Calculated properties

With an optimally tuned hybrid (PBE-based), we obtain for CaF2·6H2O (R-3) an excess of the minimum direct energy gap over E_g as predicted by the optimally tuned hybrid of 0.02 eV, a tuned SR EXX fraction of 41.8 % and a Wannier spread Ω of the orbital used for tuning of 1.63 Å².